Simulation summary

trigonal H4O9Si2V3 in P31m; r²SCAN+U+rVV10; hole effective mass in the ab plane 2.9 m₀
monoclinic Li2NdPmSe4 in P2/m; r²SCAN; hole effective mass along a* 0.34 m₀; m*h,b 1.9 m₀; hole mass parallel to the c-axis 1.9 m₀
orthorhombic FFeO in Pmn21; r²SCAN+U; effective mass of holes in the a direction 1.4 m₀; hole mass parallel to the c-axis 5.5 m₀; m*h,b 7.0 m₀
monoclinic C8H12O2 in P21; r²SCAN+rVV10; m*h,b 1.8 m₀
C12H15ClN4O3 in P-1; r²SCAN+rVV10; mh* (11° from b) 13 m₀; hole mass 8° off the a-axis 40 m₀
monoclinic Br6PdTc in C2/m; r²SCAN+rVV10; hole mass 3° off [10−1] 0.98 m₀; hole mass 2° off [101] 14 m₀; m*h,b 34 m₀
monoclinic MgO6V2Zn in Cm; r²SCAN+U; m*h,b 1.7 m₀; hole band mass in a direction inclined at 2° to [001] 13 m₀
Cu2FeOCl2 in Cmc21; r²SCAN+U; effective mass of holes in the a direction 2.4 m₀; hole mass parallel to the c-axis 5.1 m₀; m*h,b 26 m₀
monoclinic O7P2Tc in P21; r²SCAN; hole mass 10° off the a-axis 4.3 m₀; m*h,b 7.6 m₀; hole mass 10° off the ab-plane normal 17 m₀
tetragonal LiOPuSe in P4/nmm; r²SCAN; hole effective mass in the ab plane 9.1 m₀; hole mass parallel to the c-axis 8.7 m₀
monoclinic K2O6Pu in C2/m; r²SCAN; hole mass parallel to the c-axis 1.1 m₀; m*h,b 28 m₀
monoclinic Mg2O6PSc in C2/c; r²SCAN; hole eff. mass (20° from bc-plane normal) 2.5 m₀; m*h,b 5.2 m₀; hole band mass in a direction inclined at 20° to [001] 31 m₀
hexagonal NiO3Sr in P63/mmc; r²SCAN+U; hole effective mass in the ab plane 1.7 m₀; hole mass parallel to the c-axis 2.8 m₀
orthorhombic GdO16V4Y3 in C222; r²SCAN; m*h,b 3.6 m₀; hole mass parallel to the c-axis 4.1 m₀; effective mass of holes in the a direction 7.3 m₀
orthorhombic AuO4Sb in Cmmm; r²SCAN+rVV10; effective mass of holes in the a direction 1.4 m₀; hole mass parallel to the c-axis 1.5 m₀; m*h,b 1.9 m₀
K2LiBaBr5 in Cmc21; r²SCAN+rVV10; m*h,b 2.0 m₀; effective mass of holes in the a direction 5.6 m₀; hole mass parallel to the c-axis 16 m₀
hexagonal C2Cs2 in P-62m; r²SCAN; hole effective mass in the ab plane 5.8 m₀; hole mass parallel to the c-axis 1.1 m₀
Ba2CeAg2S5 in C2/m; r²SCAN+rVV10; m*h,b 0.56 m₀; hole mass 7° off the a-axis 1.5 m₀; hole mass 7° off the ab-plane normal 6.9 m₀
monoclinic Al3CaO7Y in P21; r²SCAN; effective mass of holes in the a direction 3.8 m₀; m*h,b 27 m₀; hole mass parallel to the c-axis 40 m₀
monoclinic CsFO3S in P21/c; r²SCAN; hole band mass in a direction inclined at 5° to [001] 23 m₀
rhombohedral Bi2STe2 in R3m; r²SCAN+rVV10; hole effective mass in the ab plane 0.50 m₀; hole mass parallel to the c-axis 0.82 m₀
trigonal AsCl6NiRb in P312; r²SCAN+U+rVV10; hole effective mass in the ab plane 13 m₀; hole mass parallel to the c-axis 14 m₀
Li2AlCrO4 in P2/m; r²SCAN+U; m*h,b 2.0 m₀; hole mass 3° off [101] 4.7 m₀; hole mass 3° off [10−1] 29 m₀
brownmillerite Fe2O5Sr2 in Pbcm; r²SCAN+U; effective mass of holes in the a direction 0.40 m₀; m*h,b 0.63 m₀